First-principles data

monoclinic Ga$_{2}$O$_{3}$, manganese on the gallium site (MnGa), uncharged, at the octahedral gallium position, 4 unpaired e⁻, 1×10²⁰ defects per cm³ by HSE06 (partly with r2SCAN force constants) + T-matrix and Boltzmann transport (remark: the same calculation in r2SCAN missed its lab check; leaves out scattering by the defect's spin or reorientation; the longest shear waves are probably too slow) -> mean phonon-defect scattering rate τ⁻¹ at 1 THz from the force-constant perturbation V$_{K}$ alone 0.30 ns⁻¹
subsurface interstitial F under the Al/Ir-terminated IrAl(110) surface, the most weakly bound atom of an adsorbed layer of 5.9 F atoms/nm² (3 per cell), with the others left on the surface, most stable site 2.15 to 4.3 Å deep by RPBE on rescaled rev-vdW-DF2 geometries (remark: the same calculation in rev-vdW-DF2 missed its lab check on pure metals; a whole plane shifted sideways, so it may depend on the slab's size; metastable, as a structure with a displaced host atom lies over 1 eV lower) -> energy relative to adsorbed F 5.38 eV
Me-amd adsorbed on Al-terminated NiAl(100), Me-amd: N,N'-dimethylacetamidinate by rev-vdW-DF2 -> minimum adsorbate–surface N–Al distance 1.90 angstrom, minimum adsorbate–surface C–Al distance 2.14 angstrom, maximum C–N bond distance in the adsorbate 1.52 angstrom, carbon–carbon bond length in the adsorbate 1.52 angstrom
the reaction Co(iPr-dad)2* → Co(CH3CH(CH3)NCHCNCH(CH3)CH3)(iPr-dad)* + H* on Si-terminated CoSi2(111) precovered with 4.0 I per nm², 1.49 nm² cell, iPr-dad: 1,4-diisopropyl-1,4-diazabutadiene by rev-vdW-DF2 -> transition-state C–H bond length for the bond being broken 1.43 angstrom, absolute value of the transition-state imaginary frequency, frozen slab 1037 cm^-1, q$_{Bader}$(ads) at the TS -0.31 e, change in forward activation energy on including zero-point energy -0.23 eV
reaction RhCp(CO)2* + O* → Rh(CO)2* + cyclo[CH(O)CHCHCHCH]* on Rh(211) by rev-vdW-DF2 (remark: this method puts whole depositions too far uphill; a bond is so stretched that an adsorbate may be little more than its pieces) -> Δ$_{r}$E for separately adsorbed species 0.75 eV
4H-SiC in P63mc, N on C's site next to P on C's site, in its lowest form at each charge by HSE06 (remark: not checked against measurements) -> lowest principal value of the force dipole tensor at defect charge q = +1, Fermi level at the top of the valence band (positive when it dilates the crystal) 11.2 eV, elastic dipole tensor, middle principal component, q = +1, E$_{F}$ at VBM, positive if the defect expands the lattice 13.4 eV, highest principal component of the elastic dipole tensor, P$_{max}$ (charge state +1, Fermi level at the valence band maximum, positive for expansion of the host) 16.7 eV
monoclinic ZrO$_{2}$ in P2$_{1}$/c, calcium–niobium complex (CaZr–NbZr), charge -1, atom: O with 1 Nb at 1.85 Å, 1 Zr at 2.19 Å and 1 Ca at 2.28 Å, 1.9 Å from the defect by r2SCAN ΔSCF (remark: such values missed their lab check) -> O 1s BE shift referenced to the same crystallographic site in the pristine host -0.07 eV, O 1s XPS chemical shift vs. the mean of all oxygen sites in the defect-free crystal -0.29 eV, initial-state O 1s binding-energy shift with respect to the corresponding site in the pristine crystal 0.11 eV, final-state term of the O 1s CLS (referenced to the equivalent site in the defect-free bulk) -0.18 eV
baddeleyite-type HfO$_{2}$, lutetium–tantalum complex (LuHf–TaHf), charge +1, spin 1/2, about C1 symmetry, nucleus: O with 3 Hf at 2.03 to 2.16 Å, 2.74 Å from the atom with the most spin by HSE06 -> ¹⁷O isotropic hyperfine coupling constant -10.3 MHz, ¹⁷O anisotropic hfi parameter (A∥ − a)/2 -10.7 MHz, e²qQ/h for ¹⁷O -1.34 MHz, η$_{EFG}$ 0.77, spin density integrated over the atom's Voronoi cell 0.061 electrons, local s-channel spin population (PAW-sphere projection) 0.002 electrons
a-InGaZnO (In:Ga:Zn = 2:3:1), In atom (bonded to 5 O; 3.10 Å from the defect) at an O vacancy holding one H (charge -1; as H on metal; the missing O was bonded to 1 In, 1 Ga and 1 Zn; nearest metals In at 1.8 Å, Zn at 2.1 Å, Ga at 2.3 Å, In at 3.2 Å and In at 3.3 Å) by r2SCAN (remark: not checked against measurements; a learned potential made the glass; it may ionize in a larger cell; metals trap two of the electrons, and in HSE06 such forms are almost never as stable as charge +1; includes a lasting rearrangement of the glass; without the cell's charged background, about 0.2 eV higher per unit of positive charge; with the core hole its sign may differ) -> initial-state indium 1s core-electron binding energy minus its mean value in the film without defects 0.10 eV, initial-state In 1s core-level binding energy shift relative to the same atom in the defect-free structure -0.02 eV
V$_{2}$AlC in P6$_{3}$/mmc, gallium diffusing by the vacancy mechanism, Al-site substitutional–vacancy pair, vacancy also on the Al site by RPBE on r2SCAN geometries (remark: the same calculation in r2SCAN missed its lab check; diffusion in real samples may be far faster) -> E$_{a}$ for diffusion, equilibrium c$_{v}$, vs. bulk Al 3.33 eV
adsorbed Al(CH$_{3}$)$_{2}$F on Al/Ru-terminated RuAl(110) by optB88-vdW//rev-vdW-DF2 (remark: the same calculation in rev-vdW-DF2 missed its lab check on binding energies; some starts fell apart, so it may be short-lived) -> ΔG of adsorption at 200 °C and a pressure of 10 Pa, harmonic adsorbate model -0.40 eV, ΔG of adsorption at 300 °C and a pressure of 10 Pa, harmonic adsorbate model -0.12 eV, ΔG of adsorption at 400 °C and a pressure of 10 Pa, harmonic adsorbate model 0.15 eV
wurtzite GaN in P63mc, Ge on Ga's site next to Zn on Ga's site, in its lowest form at each charge by DD-r2SCAN (remark: not checked against measurements) -> lowest principal elastic dipole moment at charge 0 (positive sign: defect expands the lattice) 0.2 eV, intermediate eigenvalue of the elastic dipole tensor in charge state 0 (positive for lattice expansion) 0.4 eV, P$_{1}$ in the 0 charge state (elastic dipole principal values ordered P$_{1}$ ≥ P$_{2}$ ≥ P$_{3}$, positive for dilatation of the crystal) 0.9 eV